Calculated properties

PBE+D3(BJ) predicts that hexagonal MoSSe [P$\bar{6}$m2] has a minimum optical phonon frequency ω$_{min}$ at the Γ point (imaginary modes negative) of 33.38 cm^-1.
vdW-DF-cx gives orthorhombic InCuAgRu [Pmmm] a minimum optical phonon frequency ω$_{min}$ at the Γ point (imaginary modes negative) of 115.1 cm^-1.
MACE-MPA-0 (machine-learned potential) predicts that trigonal ZnCdMgO$_{3}$ [P3m1] has a minimum optical phonon frequency ω$_{min}$ at the Γ point (imaginary modes negative) of 31.17 cm^-1.
PET-OMAD-S (machine-learned potential) gives hexagonal MoP a minimum optical phonon frequency ω$_{min}$ at the Γ point (imaginary modes negative) of 395.2 cm^-1.
SevenNet-0 (machine-learned potential) gives tetragonal MnCoErSi$_{2}$ [I$\bar{4}$m2] (remark: not the ground state) a minimum optical phonon frequency ω$_{min}$ at the Γ point (imaginary modes negative) of 121.1 cm^-1.
r2SCAN predicts that tetragonal In$_{2}$PAs [P$\bar{4}$m2] ((001)-plane biaxial strain: +2.25%) has a minimum optical phonon frequency ω$_{min}$ at the Γ point (imaginary modes negative) of 65.97 cm^-1.
PET-OMat-S (machine-learned potential) predicts that rhombohedral CoCdSe$_{2}$ [R3m] has a minimum optical phonon frequency ω$_{min}$ at the Γ point (imaginary modes negative) of 47.12 cm^-1.
PBE gives cubic PtHfSi [F$\bar{4}$3m] a minimum optical phonon frequency ω$_{min}$ at the Γ point (imaginary modes negative) of 177.8 cm^-1, a mean electronic dielectric constant ε$_{∞}$ of 15.57, a direction-averaged n(0) of 3.946 and an optical birefringence (extraordinary minus ordinary) of 0.000.